compound & space group & case & method & remark & substitution energy [eV] \\
\hline
tetragonal SnAg2Mg & No. 123 & lead substituting for tin, sublattice concentration 1/8 & rVV10 & doubtful: it includes the strain energy of another functional's geometry & 0.4 \\
tetragonal AlAgSiSe4 & No. 82 & mercury substituting for silver, sublattice concentration 1/5 & DFT (LDA) & doubtful: it includes the strain energy of another functional's geometry & 1.3 \\